* Mg2CdAs2O8 (space group P-1, triclinic): r²SCAN me* 0.40 m_0
* PbGe2F6 (space group C2/m, monoclinic): vdW-DF-cx me* 0.74 m_0
* lithium lutetium nickel germanide LiLuNiGe (space group F-43m, cubic): EV93 me* 0.54 m_0
* sodium indium bismuth iodide Na2InBiI6 (space group R3, rhombohedral): HSE06 (remark: doubtful) me* 0.60 m_0
* NaCuBi2O2Se2 (space group P-4m2, tetragonal): LAK me* 0.28 m_0
* rocksaline MgWN2, -1% (0001) biaxial strain: MN12-L me* 0.63 m_0
* CBrAs (space group R3m, rhombohedral), -1% (0001) biaxial strain: r²SCAN+D3(BJ) (remark: doubtful) me* 1.09 m_0
* N-Nb2O5: r²SCAN me* 0.69 m_0; vs measured: Nb2O5 (phase not stated): electron mass 3 m_e (density-of-states)
* Li2Lu2Pd2SnSi (space group R3m, rhombohedral), fixed Li2Lu2Pd2SiGe cell: PBEsol me* 0.49 m_0
* Pb2ZrSnO6 (space group Pmm2): HSE06 me* 0.34 m_0
* Li2SrGeSe4 (space group I-42m, tetragonal), at 0.5 GPa: AM05 me* 0.38 m_0
* CCl2F2 (space group Fdd2, orthorhombic), at 2 GPa: rev-vdW-DF2 me* 2.32 m_0
* Al7As4Sb3 (space group R3, rhombohedral), +2.4% strain along [0001], no Poisson relaxation: LAK me* 0.36 m_0
* PbClI (space group C2/m): rev-vdW-DF2 me* 0.41 m_0
* potassium mercury chloride K2HgCl4 (space group C2/m, monoclinic): r²SCAN me* 0.51 m_0
* Ti2N2O (space group P-3m1, trigonal): TM me* 0.72 m_0
* gallium aluminum nitride GaAl2N3 (space group Amm2, orthorhombic): PBEsol me* 0.26 m_0
* Ba3WO6 (space group Fm-3m), at 15 GPa: HSE06 me* 0.61 m_0
* barium strontium calcium sulfide BaSr2CaS4 (space group Cmmm, orthorhombic), -3% (001) biaxial strain, out-of-plane dimension fixed: PBEsol+D3 (remark: doubtful) me* 0.36 m_0
* Ga8P7Sb (space group I-42m, tetragonal), +1.6% (001) biaxial strain: PBEsol me* 0.14 m_0
* C6H14As4O4Te2 (space group P-1, triclinic): LDA me* 1.15 m_0
* magnesium indium oxide Mg2In2O5 (space group P63/mmc, hexagonal): mTASK me* 0.33 m_0
* cubic double perovskite Sr2AlTaO6: WC me* 0.79 m_0
* Mg3Be3Se5Te (space group P3m1, trigonal): TM me* 0.39 m_0
* sodium rhenium fluoride Na2ReF6 (space group P-3m1, trigonal): OFR2 me* 3.14 m_0
* monoclinic AgSbS2 (space group C2/c, monoclinic): PBEsol me* 0.44 m_0
* Cs-Sr-Bi compound CsSrBi (space group P4/nmm, tetragonal), at 1 GPa: PBEsol me* 0.17 m_0
* Sc6AsN5 (space group P31m, trigonal): LAK me* 1.06 m_0
* LiNbO3-type ZnGeO3 (space group R3c): MN12-SX me* 0.21 m_0
* AgZn2AlTe4 (space group I-42m): vdW-DF-cx me* 0.09 m_0
* CaSiN2 (space group I-42d, tetragonal): PBEsol me* 1.31 m_0
* CaB2O4 (space group I4/m, tetragonal): HSE06 me* 0.88 m_0